In-Ga-Zn oxide (amorphous, 1:4:1 metal atomic ratio), Ga atom (neighbours O at 1.84, 1.86, 1.88 and 1.89 Å; nearest metal Ga at 3.14 Å; 4.95 Å from the defect) at an O vacancy with one H 3.0 Å away (charge 0; as a hydroxyl; the missing O was bonded to 1 In and 2 Ga; the metals nearest to the vacant site are Ga at 1.4 Å, In at 1.7 Å, Ga at 1.7 Å, Ga at 3.3 Å and Ga at 3.4 Å) / LAK on r2SCAN geometries (remark: not checked against measurements; a learned potential made the glass; it may ionize in a larger cell; the isotropic part lacks core polarization) / isotropic ⁶⁹Ga hyperfine interaction A_iso: 225 MHz / ⁶⁹Ga hyperfine tensor eigenvalue closest to zero: 220 MHz / intermediate-magnitude principal value of the ⁶⁹Ga hyperfine tensor: 220 MHz / largest-magnitude principal value of the ⁶⁹Ga hyperfine tensor: 234 MHz
amorphous Ga2O3, Ga atom (neighbours O at 1.83, 1.88, 1.89 and 1.89 Å; H at 2.19 Å; nearest metal Ga at 2.82 Å; 2.07 Å from the defect) at an O vacancy holding one H (charge 0; as H on metal; the missing O was bonded to 3 Ga; nearest metals Ga at 1.9 Å, Ga at 2.1 Å, Ga at 2.1 Å, Ga at 3.1 Å and Ga at 3.6 Å) / r²SCAN (remark: not checked against measurements; a learned potential made the glass; this method's Ga and In couplings were 30 to 70% too small in two measured radicals; the isotropic part lacks core polarization; this form is never the stable one in HSE06) / isotropic ⁶⁹Ga hyperfine interaction A_iso: 293 MHz / ⁶⁹Ga hyperfine tensor eigenvalue closest to zero: 288 MHz / intermediate-magnitude principal value of the ⁶⁹Ga hyperfine tensor: 288 MHz / largest-magnitude principal value of the ⁶⁹Ga hyperfine tensor: 303 MHz
amorphous In-Ga-Zn oxide (In:Ga:Zn = 2:1:2), Ga atom (neighbours O at 1.84, 1.90, 1.93 and 1.98 Å; H at 1.89 Å; nearest metal Zn at 2.89 Å; 1.89 Å from the defect) at an O vacancy holding one H (charge 0; as H on metal; the missing O was bonded to 2 In and 1 Ga; nearest metals Ga at 1.6 Å, In at 1.7 Å, Ga at 3.3 Å, In at 3.4 Å and Zn at 3.5 Å) / HSE06 on r2SCAN geometries (remark: not checked against measurements; a learned potential made the glass; it may ionize in a larger cell; this method's Ga and In couplings were 30 to 70% too small in two measured radicals; the isotropic part lacks core polarization; this form is never the stable one in HSE06) / isotropic ⁶⁹Ga hyperfine interaction A_iso: 41.4 MHz / ⁶⁹Ga hyperfine tensor eigenvalue closest to zero: 35.3 MHz / intermediate-magnitude principal value of the ⁶⁹Ga hyperfine tensor: 36.4 MHz / largest-magnitude principal value of the ⁶⁹Ga hyperfine tensor: 52.4 MHz
amorphous gallium-zinc oxide (1:5 Ga:Zn), metal with the most spin at an O vacancy holding one H (charge 0; with one electron trapped on metals) / LAK on r2SCAN geometries (remark: not checked against measurements; a learned potential made the glass; the isotropic part lacks core polarization; such forms are almost never the stable ones; some sites may ionize in a larger cell; some sites aren't minima in HSE06) / mean isotropic ⁶⁹Ga HFC over 13 sites where that is Ga: 1959 MHz / minimum ⁶⁹Ga A_iso over 13 sites where that is Ga: 812 MHz / most positive signed A_iso of ⁶⁹Ga among 13 sites where that is Ga: 3625 MHz / 1σ scatter of the gallium-69 isotropic hyperfine interaction over 13 sites where that metal is Ga: 835 MHz